According to LAK, zirconium on the yttrium site (Zr_Y) in YIr2Si2 (Cmme) (1 out of 6) (remark: doubtful: it includes the strain energy of another functional's geometry) has a substitution energy of 0.57 eV.
According to LDA, bismuth on the copper site (Bi_Cu) in stannite Cu2ZnSnSe4 (1 out of 10) (remark: doubtful: it includes the strain energy of another functional's geometry) has a substitution energy of 1.81 eV.
According to HSE06, Si2SO3 (C2) has a volume of 17.0 Å³ per atom.
According to PET-OMat-S (machine-learned potential), palladium on the rhodium site (Pd_Rh) in CrRh (P4/mmm) (1 out of 16) has a substitution energy of 0.33 eV.
At the r²SCAN level, a neutral manganese-on-iron antisite (Mn_Fe) in Sr2MnFeO6 (P4/mmm) (40-atom supercell) shows a spin polarisation near the Fermi level of 30.56 %, a net spin moment of the cell of 27.01 μB and a largest spin moment on one atom of 3.272 μB.
According to GGA-PBEsol, Sr2GeO4 (I4/mmm) has a lattice constant a of 3.833 Å and a lattice constant c of 12.26 Å.
According to HSE06, the (11-20) face of CdGaSbSe (R3m) (10.8-Å-thick slab) has a surface energy of 0.40 J/m².
At the HSE06 level, RbSbTe2 (R3m) (remark: doubtful: it includes the strain energy of another functional's geometry) shows an energy of formation of -0.55 eV per atom.
According to r2SCAN+SOC, neutral interstitial boron (B_i) in PdAu3Cu2In3 (P-62m) (27-atom cell, μi = μi(pure element)) (remark: doubtful: it includes the strain energy of another functional's geometry) has a defect formation energy of 1.64 eV.
According to TASK, the (0001) face of Sm-type Li (5.0-Å-thick slab) (remark: doubtful) has a work function of 3.28 eV. Measurements on Li (bcc, Im-3m) find a work function of 2.93 eV (298 K).
According to LDA, iron on the titanium site (Fe_Ti) (site 2 of 2) in Zr4Ti3N7 (P-1) (1 out of 6) (remark: doubtful: it includes the strain energy of another functional's geometry) has a substitution energy of 4.09 eV.
At the LDA level, a neutral germanium-on-aluminum antisite (Ge_Al) in Ca3AuAl3Ge2 (P31m) (27-atom cell, μi = μi(pure element)) (remark: doubtful: it includes the strain energy of another functional's geometry) shows a defect formation energy of 0.43 eV.
According to GGA-PBEsol, Zr3Ti3Ge2Si (P-62m) has an energy of formation of -0.85 eV per atom.
According to TASK, ZnSiO3 (Ibam) has a calculated widest gap near the Fermi level of 5.764 eV and a calculated gap between filled and empty levels of 5.764 eV.
At the LDA level, the (010) face of Y2ScIn3Se6 (C2/m) (18.0-Å-thick slab) (remark: doubtful: it includes the strain energy of another functional's geometry) shows a surface energy of 0.75 J/m².
At the HSE06 level, the (11-20) surface of Mg4Pt2GaGe (P-6m2) (4.4 Å film) (remark: doubtful: it includes the strain energy of another functional's geometry) shows a surface energy of 1.12 J/m².